r2SCAN+U predicts that monoclinic Ba$_{2}$CoSi$_{2}$O$_{7}$ has a paramagnetic Curie temperature θ$_{p}$ of -10 K.
r2SCAN predicts that LiEuCu$_{2}$F$_{8}$ (I422) has a formation enthalpy of -2.75 eV atom⁻¹.
r2SCAN+rVV10 predicts that C10H18MnN2O8 (P21/c) has a K$_{0}$ of 19 GPa.
r2SCAN gives the 193Ir Mössbauer parameters of La$_{2}$Ir$_{2}$Zn (C2/c) an Ir isomer shift δ (vs. Ir metal) of 1.65 mm/s.
r2SCAN+rVV10 gives La$_{4}$BiNTe (Cmcm) an average La Bader charge of 1.26 e, an average Bi Bader charge of -1.76 e, an average N Bader charge of -1.74 e and an average Te Bader charge of -1.55 e.
r2SCAN predicts that Ag$_{4}$Se$_{2}$F (Cmcm) has an average Bader volume per Ag atom of 18.6 Å3, an average Bader volume per Se atom of 23.7 Å3 and an average Bader volume per F atom of 12.1 Å3.
r2SCAN+rVV10 gives C10H14CrN2NaO8 (C2/c) an effective valence band density of states (300 K) of 1.4e+21 cm^-3, an energy offset ΔE to the next same-spin valence band of 0.00 eV and a depth of the opposite-spin valence-band top below the VBM of 0.92 eV.
r2SCAN gives Pd2ZnSi (Cmcm) a stiffness matrix element C$_{44}$ of 63.6 GPa, a stiffness matrix element C$_{55}$ of 52.4 GPa and a stiffness matrix element C$_{66}$ of 26.1 GPa.